DFT results

* (010)-oriented orthorhombic GeSnO4 surface [Cmmm, #65], d_slab = 13.3 Å: HSE06@PBE calculated direct band gap 2.714 eV
* TiSiC2 [P3m1], In substituting for Ti (site 2 of 3), 1 in 9: SevenNet-l3i5 (machine-learned potential) substitutional energy 2.26 eV
* Li2ZrF6 [P-31m]: DFT (LDA) calculated E_gap 6.70 eV
* L21 GaZrCo2: DFT (r2SCAN) magnetization M 0.25 Bohr magnetons per atom